First-principles data

## monoclinic HfO2, niobium-for-hafnium substitution complexed with a carbon-for-oxygen substitution (Nb_{Hf}–C_{O}), charge +2, spin 1/2, on the O site with 3 Hf at a mean 2.08 Å, about C1 symmetry, nucleus: Hf with 7 O at 2.02 to 2.24 Å, 3.1 Å from the atom with the most spin
hybrid DFT (HSE06) results
remark: hardly checked against measurements for such a metal; the isotropic part lacks core polarization
¹⁷⁷Hf principal hyperfine coupling constant (smallest in magnitude): 27.3 MHz
principal component of A(¹⁷⁷Hf) with the second-largest magnitude: 27.7 MHz
¹⁷⁷Hf HFC principal value Aii (greatest in magnitude): 33.8 MHz